Computed values

rev-vdW-DF2 run on MoOCl3 on Si-terminated hexagonal MoSi2(10-11) (remark: some starts fell apart, so it may be short-lived) finished: zero-point energy change on adsorption = 0.03 eV, net Bader charge on the adsorbate = -1.97 e, work function change on adsorption (one adsorbate per 1.07 nm²) = 0.39 eV, highest harmonic wavenumber of the adsorbate = 648 cm-1
rev-vdW-DF2 run on CH3I adsorbed on Mo/N-terminated β-Mo2N(001) finished: zero-point energy change on adsorption = -0.02 eV, net Bader charge on the adsorbate = -0.15 e, work function change on adsorption (one adsorbate per 1.08 nm²) = -0.40 eV, highest harmonic wavenumber of the adsorbate = 3110 cm-1